Compound; Space group; Case; Functional; Lowest zone-center optical phonon frequency (negative if imaginary) [1/cm]
hexagonal Ag₃I₂Br; P6̄m2, no. 187; -; PET-OMAD-S (machine-learned potential); -29.48
trigonal CuAl₅; P3̄m1, no. 164; uniaxial [0001] strain of -4.5%; DFT (PBEsol); 33.54
WC-type tantalum(III) nitride; -; ε_biax = -3% in the (0001) plane; optB88-vdW; 544.5
diamond cubic elemental tin; -; +1.6% strain along the [001] axis, no transverse cell relaxation; GFN1-xTB (tight binding); 209.8
Ge3Si; P-3m1; -; DFT (LDA); 50.25
Sn2GeSiO8; I-4; -; MACE-MPA-0 (machine-learned potential); 90.12
trigonal Pt₂Co₃AgAl₆; P3̄m1, no. 164; -; PET-OMat-S (machine-learned potential); 54.29
MgI2; -; sheet; DFT (r2SCAN); 39.48